{"compound": "trigonal ordered In0.75Ga0.25N", "space_group": "P3m1, No. 156", "system": "(0001) plane strained biaxially by +1%", "method": "DFT (PBE)", "lattice constant a [Å]": 3.528, "lattice constant c [Å]": 11.30, "density [g/cm³]": 6.412, "mean distance to the nearest neighbour [Å]": 2.107, "shortest distance from N to its first shell of neighbours [Å]": 1.954, "longest distance from N to its first shell of neighbours [Å]": 2.207}
{"compound": "rutile MgF2", "space_group": "P42/mnm", "method": "DFT (PBE)", "calculated band gap [eV]": 6.98, "expt.": "band gap = 12.2 eV"}
{"compound": "rhombohedral SnBiSbS4", "space_group": "R3m, No. 160", "method": "DFT-LDA", "formation energy [eV/atom]": -0.54}
{"compound": "orthorhombic BaSrZrPbO6", "space_group": "Pmmm, No. 47", "system": "with the lattice vectors of BaSrZrTiO6", "method": "r2SCAN meta-GGA", "remark": "doubtful", "hole mass (harmonic mean over directions) [m_e]": 0.706}
{"compound": "monoclinic Ir2CoNi5Si8", "space_group": "Pm, No. 6", "system": "+2% axial strain in the [010] direction", "method": "r2SCAN meta-GGA", "calculated band gap [eV]": 0.00}
{"compound": "tetragonal ordered Mg0.5Zn0.5S", "space_group": "P-4m2, No. 115", "method": "HSE06@PBE", "calculated band gap [eV]": 3.61}
{"compound": "Na2AgInP2", "space_group": "P-4m2", "method": "DFT (PBE)", "formation energy [eV/atom]": -0.25}
{"compound": "rhombohedral Li3AgBr4", "space_group": "R-3m, No. 166", "method": "DFT (PBEsol)", "formation energy [eV/atom]": -1.34}
{"compound": "monoclinic ordered Hf0.5Zr0.5SeTe", "space_group": "P2/m, No. 10", "system": "-2.4% axial strain in the [001] direction", "method": "r²SCAN+D3(BJ)", "longest distance from Te to its first shell of neighbours [Å]": 2.876, "mean transverse strain [%]": 0.461}
{"compound": "orthorhombic TaW", "space_group": "Cmmm, No. 65", "system": "+3% axial strain in the [010] direction", "method": "DFT (PBE)", "density of states within about 0.2 eV of the Fermi level [states/eV per atom]": 0.725, "mean Fermi velocity [10⁵ m/s]": 6.584, "energy relative to the unstrained cell [meV/atom]": 10.84, "uniaxial stress, positive in tension [GPa]": 6.653}
{"compound": "orthorhombic YSc3InN5", "space_group": "Cmmm, No. 65", "method": "PET-OMat-S (machine-learned potential)", "bulk modulus [GPa]": 174}
{"compound": "trigonal PtPbCSn", "space_group": "P3m1, No. 156", "method": "rev-vdW-DF2", "volume [Å³/atom]": 21.2}
{"compound": "monoclinic ordered In0.5Sc0.5N", "space_group": "Cm, No. 8", "method": "r2SCAN meta-GGA", "formation energy [eV/atom]": -1.00}
{"compound": "hexagonal ordered Ge0.75Si0.25", "space_group": "P63mc, No. 186", "method": "PET-OMat-S (machine-learned potential)", "volume [Å³/atom]": 22.9}
{"compound": "Sc2In2AlN5", "space_group": "C2/m", "system": "-0.75% uniaxial strain along [010]", "method": "DFT (PBEsol)", "volume [Å³/atom]": 11.2}
{"compound": "trigonal LaYO3", "space_group": "P3m1, No. 156", "system": "at 5 gigapascals", "method": "GW (G0W0 from PBE)", "calculated band gap [eV]": 5.89}
{"compound": "Co2AgPd", "space_group": "P2/m", "system": "spins ferromagnetic", "method": "DFT (PBE)", "volume [Å³/atom]": 14.0}
{"compound": "trigonal Cd3SSe2", "space_group": "P3m1, No. 156", "method": "DFT-LDA", "calculated band gap [eV]": 0.43}
{"compound": "t-HfO2", "method": "r2SCAN meta-GGA", "lattice constant a [Å]": 3.577, "lattice constant c [Å]": 5.202, "density [g/cm³]": 10.50, "mean distance to the nearest neighbour [Å]": 2.059, "expt.": "HfO2 (phase not stated): density = 10.2 g/cm³"}
{"compound": "tetragonal WMoCuAl5", "space_group": "P4/mmm, No. 123", "system": "(001)-plane biaxial strain: +1.6%, cell clamped out of plane", "method": "revTPSS", "remark": "doubtful", "density of states within about 0.2 eV of the Fermi level [states/eV per atom]": 0.129}
{"compound": "trigonal WTa3Se5Te3", "space_group": "P3m1, No. 156", "method": "rVV10", "density of states within about 0.4 eV of the Fermi level [states/eV per atom]": 0.593}
{"compound": "trigonal MnFe2Ni9", "space_group": "P-3m1, No. 164", "system": "(0001) plane strained biaxially by +1.5%", "method": "PET-OMat-S (machine-learned potential)", "energy relative to the unstrained cell [meV/atom]": 5.994, "mean in-plane stress, positive in tension [GPa]": 5.576}
{"compound": "trigonal PbHgSeTe", "space_group": "P3m1, No. 156", "method": "DFT (PBE)", "lowest optical phonon at the zone centre (negative if imaginary) [cm⁻¹]": 10.49}
{"compound": "orthorhombic Co2PtPd2Ni3", "space_group": "Pmm2, No. 25", "system": "+4.5% [001]/[100] shear strain", "method": "DFT (PBEsol)", "mean distance to the nearest neighbour [Å]": 2.489, "shortest distance from Ni to its first shell of neighbours [Å]": 2.458, "longest distance from Ni to its first shell of neighbours [Å]": 2.696}